DFT results

r2SCAN+rVV10 gives BaSrGe4Sb4 (P2/m) a formation energy per atom of -0.34 eV/atom.
vdW-DF-C09 predicts that La2IrNi2 (Immm) has a formation energy per atom of -0.40 eV/atom.
HSE06 hybrid DFT predicts that Ba3MgO (Pm-3m) (remark: doubtful: it includes the strain energy of another functional's geometry) has a formation energy per atom of -1.03 eV/atom.
r2SCAN meta-GGA gives SrPbSO6 (P312) a formation energy per atom of -1.44 eV/atom.
DFT (PBEsol) predicts that NaZnSb (P-6m2) has a formation energy per atom of -0.23 eV/atom.
r2SCAN meta-GGA predicts that Ti3ZrC4 (P-6m2) has a formation energy per atom of -0.85 eV/atom.
MACE-MPA-0 (machine-learned potential) predicts that BaZnPt2O6 (Amm2) has a formation energy per atom of -1.15 eV/atom.
r2SCAN meta-GGA gives Pb3CdSSe3 (Cm) a formation energy per atom of -0.67 eV/atom.
r2SCAN meta-GGA gives ZrTaS4 (Cm) (remark: doubtful: it includes the strain energy of another functional's geometry) a formation energy per atom of -1.36 eV/atom.
DFT (PBEsol) predicts that CuHg2TlTe4 (Cm) has a formation energy per atom of -0.09 eV/atom.
LAK predicts that Al4P2AsSb (I-4) (remark: doubtful: it includes the strain energy of another functional's geometry) has a formation energy per atom of -0.54 eV/atom.
AM05 gives WNi3 (P63/mmc) a formation energy per atom of -0.06 eV/atom.